We ran LC-ωPBE-D3(BJ)/SMD//B3LYP-D4 on the aqueous oxidation of the Si-Si bond of SiH2(OH)-Si(OH)3 (a cluster model of silicon) by peracetic acid (3 further explicit waters, etchant at 1 mol/L, multistep oxidation) (remark: this method missed its lab check) and found that its activation free energy at 25 °C (largest rise from the reactants or any earlier minimum) is 77.8 kJ mol⁻¹ and its log10 of the Eyring rate constant per bond (s⁻¹) at 25 °C and 1 M etchant is -0.8.
When the aqueous-phase hydrolysis of the Si-C linkage by H₃O⁺ in the Si(OH)₂F-CH₃ cluster representing a low-κ organosilicate dielectric (plus 3 explicit H2O, etchant conc. 1 M, proceeding associatively) is calculated with LC-ωPBE-D3(BJ)/SMD//B3LYP-D4 (remark: this method missed its lab check; probably too high, as the hydronium must stay beside the bond), the activation free energy at 25 °C (largest rise from the reactants or any earlier minimum) is 192.7 kJ mol⁻¹ and the log10 of the Eyring rate constant per bond (s⁻¹) at 25 °C and 1 M etchant is -21.0.
We ran DLPNO-CCSD(T)/CBS//B3LYP-D4 plus ωB97M-V/SMD solvation on the aqueous cleavage of the Si-H bond of Si(GeH3)(OH)2-H (a cluster model of SiGe) by F⁻ (3 further explicit waters, etchant at 1 mol/L, an alternative to the lowest path found, associative path) (remark: this method missed its lab check) and found that its activation free energy at 25 °C (largest rise from the reactants or any earlier minimum) is 86.1 kJ mol⁻¹.
When aqueous-phase scission of the germanium–silicon bond in Ge(SiH₃)(OH)₂-SiH₃ (a molecular model for SiGe) by H₃PO₄ (adduct-free direct alternative to the lowest reaction path identified, at 1 M etchant with 3 more explicit waters) is calculated with ωB97M-V/C-PCM//B3LYP-D4 (remark: this method missed its lab check; ωB97M-V's barriers for Ge and SiGe are far above those from measured etch rates), the activation free energy at 25 °C (largest rise from the reactants or any earlier minimum) is 158.8 kJ mol⁻¹.
When the aqueous cleavage of the Si-O bond of Si(OSi(OH)3)2F-OSi(OH)3 (a cluster model of SiO2) by OH⁻ (plus 3 explicit H2O, etchant conc. 1 M, proceeding associatively) is calculated with ωB97M-V/C-PCM//B3LYP-D4 (remark: this method missed its lab check), the activation free energy at 25 °C (largest rise from the reactants or any earlier minimum) is 59.2 kJ mol⁻¹ and the log10 of the Eyring rate constant per bond (s⁻¹) at 25 °C and 1 M etchant is 2.4.
We ran r2SCAN-D4/SMD//B3LYP-D4 on HF₂⁻-induced splitting of GeH(SiH₃)(OH)-SiH₃ (SiGe model cluster) at its Ge–Si bond under aqueous conditions (adduct-free direct alternative to the lowest reaction path identified, at 1 M etchant with 3 more explicit waters) (remark: this method missed its lab check; ωB97M-V's barriers for Ge and SiGe are far above those from measured etch rates) and found that its activation free energy at 25 °C (largest rise from the reactants or any earlier minimum) is 140.8 kJ mol⁻¹.
We ran ωB97M-V/C-PCM//B3LYP-D4 on the aqueous wet-etch step in which two HF together break the Si-O bond of the SiO₂ model Si(OSiH₃)₃-OH (3 additional explicit water molecules, 1 M preassociated etchant, associative pathway) (remark: this method missed its lab check) and found that its activation free energy at 25 °C (largest rise from the reactants or any earlier minimum) is 76.6 kJ mol⁻¹ and its log10 of the Eyring rate constant per bond (s⁻¹) at 25 °C and 1 M preassociated etchant is -0.6.
We ran PBE0-D3(BJ)/SMD//B3LYP-D4 on aqueous Si–N bond cleavage in Si(NH₂)₂F-N(SiH₃)₂ (Si3N4 cluster model) by H2O with the assistance of H₃PO₄ (1 M etchant, 3 more waters treated explicitly, associative channel, distinct from the lowest-lying path found) (remark: this method missed its lab check; ωB97M-V's Si-N barriers are far below those from measured etch rates) and found that its activation free energy at 25 °C (largest rise from the reactants or any earlier minimum) is 42.9 kJ mol⁻¹.
When rupture of the silicon–oxygen bond of the low-k organosilicate model compound Si(OSiH₃)₂(CH₃)-OSiH₃ by the combined action of HF and H₃O⁺ in an aqueous medium (extra explicit H2O: 3, etchant: 1 mol/L, preassociated, mechanism: associative, path: alternative to lowest found) is calculated with DLPNO-CCSD(T)/CBS//B3LYP-D4 plus ωB97M-V/SMD solvation (remark: this method missed its lab check), the activation free energy at 25 °C (largest rise from the reactants or any earlier minimum) is 95.8 kJ mol⁻¹.
We ran PBE0-D3(BJ)/SMD//B3LYP-D4 on the aqueous cleavage of the Si-N bond of Si(NH2)3-N(SiH3)2 (a cluster model of silicon nitride) by H2SO4 (3 further explicit waters, etchant at 1 mol/L, its parts already together, an alternative to the lowest path found, associative path) (remark: this method missed its lab check; ωB97M-V's Si-N barriers are far below those from measured etch rates) and found that its activation free energy at 25 °C (largest rise from the reactants or any earlier minimum) is 76.5 kJ mol⁻¹.
When aqueous-phase scission of the tin–oxygen bond in Sn(OH)₃-OSn(OH)₃ (a molecular model for SnO₂) by H₃PO₄ (extra explicit waters: 3, etchant: 1 M, path: new group binds to the metal first) is calculated with ωB97M-V/C-PCM//B3LYP-D4 (remark: this method missed its lab check; rough, as its top isn't a saddle; the metal has fewer neighbors than in many solids, so may react far more easily than its film; the metal may hold too few waters; ωB97M-V's barriers on metals are below measured ones; forms with a further bridge, which can be much lower, were left out), the activation free energy at 25 °C (largest rise from the reactants or any earlier minimum) is 62.5 kJ mol⁻¹ and the log10 of the Eyring rate constant per bond (s⁻¹) at 25 °C and 1 M etchant is 1.8.
When the reaction in which OH⁻, accompanied by N(CH₃)₄⁺, splits the Si–N bond of the silicon nitride model fragment Si(NH₂)₂F-NHSiH₃ in an aqueous medium (3 additional explicit water molecules, 1 M preassociated etchant, associative pathway) is calculated with LC-ωPBE-D3(BJ)/SMD//B3LYP-D4 (remark: this method missed its lab check; probably overstates the barrier, as another protonated group would leave first; ωB97M-V's Si-N barriers are far below those from measured etch rates), the Δ‡G at 25 °C (greatest increase from the reactants or any preceding local minimum, counting those off the path) is 48.7 kJ mol⁻¹ and the log10 of the Eyring rate constant per bond (s⁻¹) at 25 °C and 1 M preassociated etchant is 4.3.
We ran r2SCAN-D4/SMD//B3LYP-D4 on Si–Si bond oxidation by H₂O₂ in the presence of HF in water (SiH₂(SiH₃)-SiH₃ cluster model of Si) (3 additional explicit water molecules, 1 M preassociated etchant, single-step oxidation) (remark: this method missed its lab check) and found that its activation free energy at 25 °C (largest rise from the reactants or any earlier minimum) is 80.7 kJ mol⁻¹ and its log10 of the Eyring rate constant per bond (s⁻¹) at 25 °C and 1 M preassociated etchant is -1.3.
When Ge-Ge scission by H2O(l) (Ge model cluster: Ge(GeH₃)₂(OH)-GeH₃) (alternative direct route with no adduct rather than the lowest route found, in neat water with 3 additional explicit waters) is calculated with ωB97M-V/SMD//B3LYP-D4 (remark: this method missed its lab check; the vibrations don't confirm a saddle; ωB97M-V's barriers for Ge and SiGe are far above those from measured etch rates), the activation free energy at 25 °C (largest rise from the reactants or any earlier minimum) is 146.3 kJ mol⁻¹.
We ran ωB97M-V/SMD//B3LYP-D4 on aqueous Ge–Ge bond scission in the Ge model cluster GeH₂(GeH₃)–GeH₃ by NH₃ (adduct-free direct alternative to the lowest reaction path identified, at 1 M etchant with 3 more explicit waters) (remark: this method missed its lab check; rough, as a constrained structure stands in for a saddle; ωB97M-V's barriers for Ge and SiGe are far above those from measured etch rates) and found that its activation free energy at 25 °C (largest rise from the reactants or any earlier minimum) is 157.0 kJ mol⁻¹.
When the aqueous cleavage of the Zn-O bond of Zn(OH)(H2O)2-OZn(OH)(H2O)2 (a cluster model of an oxide of In, Ga, Zn or Sn, such as IGZO or ITO) by water (3 further explicit waters, in pure water, hydrolysis) is calculated with PBE0-D3(BJ)/SMD//B3LYP-D4 (remark: this method missed its lab check; the metal has fewer neighbors than in many solids, so may react far more easily than its film; the metal may hold too few waters; ωB97M-V's barriers on metals are below measured ones; forms with a further bridge, which can be much lower, were left out), the activation free energy at 25 °C (largest rise from the reactants or any earlier minimum) is 39.9 kJ mol⁻¹ and the log10 k (Eyring, per bond, k in s⁻¹, 25 °C, pure water) is 5.8.
We ran ωB97M-V/C-PCM//B3LYP-D4 on peracetic acid-mediated oxidation of the Si–H bond of SiH(GeH₃)₂-H (a molecular model of SiGe) in water (3 additional explicit water molecules, 1 M etchant, single-step oxidation) (remark: this method missed its lab check; B3LYP-D4 and ωB97M-V disagree, so the saddle may be misplaced; probably too high, as this functional overestimates saddles with a long O-O bond) and found that its activation free energy at 25 °C (largest rise from the reactants or any earlier minimum) is 158.4 kJ mol⁻¹ and its log10 of the Eyring rate constant per bond (s⁻¹) at 25 °C and 1 M etchant is -15.0.
We ran ωB97M-V/C-PCM//B3LYP-D4 on Si-Si oxidation in the Si(SiH₃)₂(OH)-SiH₃ silicon cluster model by H₂O₂(aq) (no further explicit waters, etchant at 1 mol/L, one-step oxidation) (remark: this method missed its lab check; a closed shell was kept, though an open one is lower; probably too high, as this functional overestimates saddles with a long O-O bond) and found that its activation free energy at 25 °C (largest rise from the reactants or any earlier minimum) is 150.6 kJ mol⁻¹ and its log10 of the Eyring rate constant per bond (s⁻¹) at 25 °C and 1 M etchant is -13.6.
We ran LC-ωPBE-D3(BJ)/SMD//B3LYP-D4 on the aqueous cleavage of the Si-O bond of Si(OH)2F-OSiH3 (a cluster model of SiO2) by OH⁻ with N(CH3)4⁺ (3 further explicit waters, etchant at 1 mol/L, its parts already together, an alternative to the lowest path found, associative path) (remark: this method missed its lab check) and found that its activation free energy at 25 °C (largest rise from the reactants or any earlier minimum) is 59.1 kJ mol⁻¹.
When the aqueous cleavage of the Si-O bond of Si(CH2Cl)(OH)2-OSiH3 (a cluster model of a low-k film or a silane's monolayer) by HF2⁻ (3 further explicit waters, etchant at 1 mol/L, associative path) is calculated with ωB97M-V/SMD//B3LYP-D4 (remark: this method missed its lab check), the activation free energy at 25 °C (largest rise from the reactants or any earlier minimum) is 51.9 kJ mol⁻¹, the log10 of the Eyring rate constant per bond (s⁻¹) at 25 °C and 1 M etchant is 3.7 and the common logarithm of the per-bond second-order rate constant k2 in L mol⁻¹ s⁻¹ (Eyring theory, 25 °C, infinite dilution) is 3.7.
We ran DLPNO-CCSD(T)/CBS//B3LYP-D4 plus ωB97M-V/SMD solvation on OH⁻-induced splitting of SiH(OH)₂-GeH₃ (SiGe model cluster) at its Si–Ge bond under aqueous conditions (plus 3 explicit H2O, etchant conc. 1 M, proceeding associatively) (remark: this method missed its lab check; ωB97M-V's barriers for Ge and SiGe are far above those from measured etch rates) and found that its activation free energy at 25 °C (largest rise from the reactants or any earlier minimum) is 49.4 kJ mol⁻¹ and its log10 of the Eyring rate constant per bond (s⁻¹) at 25 °C and 1 M etchant is 4.1.
When aqueous-phase scission of the tantalum–oxygen bond in TaO(OH)₂-OTaO(OH)₂ (a molecular model for Ta₂O₅) by HCl (pathway via initial coordination of the entering group to the metal, an alternative to the lowest one located, 3 additional explicit waters, preassembled etchant at 1 mol/L) is calculated with LC-ωPBE-D3(BJ)/SMD//B3LYP-D4 (remark: this method missed its lab check; rough, as a constrained structure stands in for a saddle; the metal has fewer neighbors than in many solids, so may react far more easily than its film; the metal may hold too few waters; ωB97M-V's barriers on metals are below measured ones; forms with a further bridge, which can be much lower, were left out), the activation free energy at 25 °C (largest rise from the reactants or any earlier minimum) is 41.9 kJ mol⁻¹.
When the aqueous YCl₂(H₂O)-OY(OH)₂(H₂O) + F⁻ reaction (Y–O cleavage, Y₂O₃ cluster model) (extra explicit waters: 3, etchant: 1 M, path: new group binds to the metal first) is calculated with LC-ωPBE-D3(BJ)/SMD//B3LYP-D4 (remark: this method missed its lab check; the metal has fewer neighbors than in many solids, so may react far more easily than its film; the metal may hold too few waters; ωB97M-V's barriers on metals are below measured ones; forms with a further bridge, which can be much lower, were left out), the activation free energy at 25 °C (largest rise from the reactants or any earlier minimum) is 47.0 kJ mol⁻¹ and the log10 of the Eyring rate constant per bond (s⁻¹) at 25 °C and 1 M etchant is 4.6.
We ran r2SCAN-D4/SMD//B3LYP-D4 on the aqueous cleavage of the Si-H bond of Si(OSiH3)3-H (a cluster model of silicon's native oxide) by HF with acetic acid (3 additional explicit water molecules, 1 M preassociated etchant, associative pathway) (remark: this method missed its lab check) and found that its activation free energy at 25 °C (largest rise from the reactants or any earlier minimum) is 63.7 kJ mol⁻¹ and its log10 of the Eyring rate constant per bond (s⁻¹) at 25 °C and 1 M preassociated etchant is 1.6.